## hydroxylated rutile SnO2(110), with 4.7 terminal OH and 4.7 bridging OH per nm², etch step *Sn + *OH + HF(g) → *Sn-F + H2O(g) (HF turning OH into H2O), 1.29 nm² cell
RPBE//r2SCAN+rVV10 results
remark: not checked against measurements; sensitive to the slab's thickness
adsorption energy before reaction (negative if bound): -0.33 eV
reaction energy (from the separated reactants to the separated products): -0.31 eV
reaction energy (from the separated reactants to the separated products, at the best site found): -0.31 eV

## bare Si(111), with adatoms and rest atoms (2×2), etch step SOCl2(g) → Cl (on 1 Si) + SOCl (on 1 Si) (SOCl2 breaking its S-Cl bond), 1.54 nm² cell
RPBE//r2SCAN+rVV10 results
remark: not checked against measurements
adsorption energy before reaction (negative if bound): 0.02 eV
reaction energy (from the separated reactants to the product): -1.99 eV
energy of the same dissociation (from the separated reactants to its lowest product found, which may be bonded otherwise than in the equation): -2.38 eV

## α-cristobalite SiO2(101) with a single-silanol surface concentration of 4.9 × 10¹⁴ cm⁻², reaction B-O-H* + GaMe3 → B-O-GaMe2* + CH4 (next cycle's ligand exchange; following O-H* + BCl3 → O-BCl2* + HCl and then O-BCl2* + H2O → O-BCl(OH)* + HCl and then O-BCl(OH)* + H2O → O-B(OH)2* + HCl; the grafted B is bonded to one O of the surface), 1.63 nm² surface cell
HSE06-D3(BJ)//r2SCAN+rVV10 with a ωB97M-V cluster correction results
remark: not checked against measurements
adsorption energy before reaction (negative if bound): -0.86 eV
reaction energy (from the separated reactants to the separated products): -1.21 eV
reaction energy (from the separated reactants to the adsorbed products, before desorption): -1.40 eV
desorption energy of the gaseous product: 0.19 eV

## (100) germanium with a 2×1 dimer reconstruction and every dimer atom singly H-terminated, etch step (*Ge)2(*GeH)Ge• + HCl(g) → (*Ge)2(*GeH)GeCl + H(g) (the dangling bond taking Cl from HCl), 1.28 nm² supercell
r2SCAN+rVV10 results
remark: not checked against measurements
adsorption energy before reaction (negative if bound): -0.23 eV
reaction energy (from the separated reactants to the separated products): 0.79 eV
reaction energy (from the separated reactants to the adsorbed products, before desorption): 0.76 eV
desorption energy of the gaseous product: 0.02 eV

## Si0.5Ge0.5(100), with OH on each dimer's Si and H on its Ge, on alternate sides of the row, reaction O-H* + ZnEt2 → O-ZnEt* + C2H6 (first ligand exchange), surface cell area 1.22 nm²
ωB97M-V//r2SCAN+rVV10 results
remark: not checked against measurements; one random arrangement of the alloy
adsorption energy before reaction (negative if bound): -0.83 eV
reaction energy (from the separated reactants to the separated products): -1.41 eV
reaction energy (from the separated reactants to the adsorbed products, before desorption): -1.67 eV
desorption energy of the gaseous product: 0.26 eV

## (0001) surface of β-Si3N4 terminated by NH2 (6.0 nm⁻²) and NH (6.0 nm⁻²), etch step (*N)2(*NH)SiBr + HF(g) → (*N)2SiBrF···*NH2 (HF adding across the Si-N back bond (to *NH)), 1.50 nm² supercell
HSE06-D3(BJ)//r2SCAN+rVV10 results
remark: not checked against measurements
adsorption energy before reaction (negative if bound): -0.76 eV

## bare InAs(110), reaction AsH2C(CH3)3(g) → AsHC(CH3)3* + H* (dissociative adsorption; AsHC(CH3)3 goes to the In atom and H to the As atom) at two bonded surface atoms (bare In and bare As), surface cell area 1.57 nm²
RPBE//r2SCAN+rVV10 results
remark: not checked against measurements
adsorption energy before reaction (negative if bound): -0.05 eV
reaction energy (from the separated reactants to the product): 0.06 eV

## GaN(10-10) with coadsorbed NH2 (one on each surface Ga) and H (one on each surface N), etch step *NH + HF(g) → F (held as an anion, near the surface but with no covalent bond to it) + *NH-H (HF splitting its H-F bond), 0.99 nm² supercell
rev-vdW-DF2//r2SCAN+rVV10 results
remark: not checked against measurements
adsorption energy before reaction (negative if bound): -0.57 eV

## bare GaAs(110), reaction PH3(g) → PH2* + H* (dissociative adsorption; PH2 goes to the Ga atom and H to the Sb atom) at two bonded surface atoms (bare Ga and bare Sb), surface cell area 1.35 nm²
ωB97M-V//r2SCAN+rVV10 results
remark: not checked against measurements
adsorption energy before reaction (negative if bound): -0.77 eV
reaction energy (from the separated reactants to the product): 0.12 eV

## α-AlF3(11-20) surface, ligand transfer F* + SiCl4 → Cl* + SiFCl3, which hands Cl to a top Al atom (originally bonded to 5 F), surface unit cell of 1.39 nm²
rev-vdW-DF2//r2SCAN+rVV10 results
remark: not checked against measurements
adsorption energy before reaction (negative if bound): -0.56 eV
reaction energy (from the separated reactants to the separated products): -0.20 eV
reaction energy (from the separated reactants to the adsorbed products, before desorption): -0.56 eV
desorption energy of the gaseous product: 0.36 eV

## SrTiO3(001) (tetragonal phase, SrO termination, no adsorbates), etch step CF4(g) → CF3 (on 1 O and 1 Sr) + F (on 4 Sr and 1 Ti), with the surface's Ti-O, Sr-O and Sr-O parted (CF4 breaking its C-F bond), surface unit cell of 1.21 nm²
r2SCAN+rVV10 results
remark: not checked against measurements
adsorption energy before reaction (negative if bound): -0.30 eV
reaction energy (from the separated reactants to the product): -3.35 eV

## otherwise clean (110)-oriented GaAs surface, reaction AsH3(g) + Cl* → AsH2* + HCl(g) (exchange with a surface group; the molecule's H atom bonds to the surface group's Cl atom, and the rest of the molecule stays on the surface) at a surface Ga atom, with an H-terminated As neighbour, 1.35 nm² supercell
rev-vdW-DF2//r2SCAN+rVV10 results
remark: not checked against measurements
adsorption energy before reaction (negative if bound): -0.68 eV
reaction energy (from the separated reactants to the separated products): 0.80 eV
reaction energy (from the separated reactants to the adsorbed products, before desorption): 0.47 eV
desorption energy of the gaseous product: 0.32 eV

## bare TiN(100), reaction SiH2(NEt2)2 → SiH2(NEt2)* + NEt2* (dissociative adsorption), 1.16 nm² cell
rev-vdW-DF2//r2SCAN+rVV10 results
remark: not checked against measurements; its electronic state is in doubt
adsorption energy before reaction (negative if bound): -2.31 eV
reaction energy (from the separated reactants to the product): -1.17 eV

## hydroxylated α-Al2O3(0001), with 15.3 bridging OH per nm², reaction O-ZnEt* + H2O → O-Zn(OH)* + C2H6 (co-reactant's ligand exchange; following O-H* + ZnEt2 → O-ZnEt* + C2H6; the grafted Zn is bonded to one O and two OH of the surface), 1.37 nm² cell
r2SCAN+rVV10 results
remark: not checked against measurements; the reference surface relaxed to a lower form
adsorption energy before reaction (negative if bound): -0.67 eV
reaction energy (from the separated reactants to the separated products): -0.57 eV
reaction energy (from the separated reactants to the adsorbed products, before desorption): -0.86 eV
desorption energy of the gaseous product: 0.29 eV

## hydroxylated cubic bixbyite In2O3(111) with 3.4 bridging OH groups per nm², reaction O-H* + GaMe3 → O-GaMe2* + CH4 (first ligand exchange), surface cell area 1.78 nm²
RPBE//r2SCAN+rVV10 results
remark: not checked against measurements
adsorption energy before reaction (negative if bound): 0.06 eV
reaction energy (from the separated reactants to the separated products): -0.77 eV
reaction energy (from the separated reactants to the separated products, at the best site found): -1.34 eV
reaction energy (from the separated reactants to the adsorbed products, before desorption): -0.67 eV
desorption energy of the gaseous product: -0.10 eV

## otherwise clean AlN(10-10), reaction H2O(g) + H* → OH* + H2(g) (exchange with a surface group; the molecule's H atom bonds to the surface group's H atom, and the rest of the molecule stays on the surface) at a surface Al atom, 1.23 nm² cell
RPBE//r2SCAN+rVV10 results
remark: not checked against measurements
adsorption energy before reaction (negative if bound): -1.02 eV
reaction energy (from the separated reactants to the separated products): -0.93 eV
reaction energy (from the separated reactants to the adsorbed products, before desorption): -0.96 eV
desorption energy of the gaseous product: 0.03 eV